{"formula": "ScHf₃N₄", "sg": "Cmmm, orthorhombic", "xc": "r2SCAN", "average volume per atom [Å³/atom]": 11.5}
{"formula": "CsAsCl₄", "sg": "P2₁/c, monoclinic", "xc": "r2SCAN", "average volume per atom [Å³/atom]": 33.1}